With r2SCAN ΔSCF on r2SCAN+rVV10 geometries, we obtain for a surface Mo atom (bonded to 10 Mo, and to O and C of the adsorbate; level with the adsorbate-free surface's top heavy atom; one of 3 alike) beside intact adsorbed Cr(CO)6 on clean Mo(110) (coverage 0.89 per nm²) (remark: its lab check passed, but had no case like this) a BE(Mo 3d5/2) relative to the Fermi edge with single-line experimental calibration of 227.86 eV, a Mo 3d5/2 BE shift from the substrate signal of -0.03 eV, a Mo 3d5/2 XPS shift due to initial-state effects, measured from the substrate's own peak of 0.05 eV and a core-hole screening contribution to the Mo 3d5/2 BE shift relative to the substrate signal of -0.08 eV.